Calculated properties

| Compound | Case | Theory | Remark | Result |
|---|---|---|---|---|
| 180° domain wall on (100) in polar orthorhombic (Pca21) HfO2 | with the tetragonal pattern kept and the polar layers shifted by half a cell, at -2% biaxial strain across the polar axis | DFT-r2SCAN | not checked against measurements | domain wall energy per unit area 555.9 mJ/m²; barrier to translate the whole wall by one step with each O remaining in its original cation tetrahedron 8.7 mJ/m²; polarization step across the wall, oxygen staying in its cation tetrahedron 117.5 μC/cm² |
| 180° domain wall on (010) in polar orthorhombic (Pca21) ZrO2 | with the tetragonal pattern reversed and the polar layers shifted by half a cell, strained across the polar axis by 0% along a and +1.5% along b | HSE06 on r²SCAN+rVV10 geometries | not checked against measurements; the cell's two walls differ | domain wall energy per unit area 309.9 mJ/m²; barrier to translate the whole wall by one step with each O remaining in its original cation tetrahedron 274.6 mJ/m² |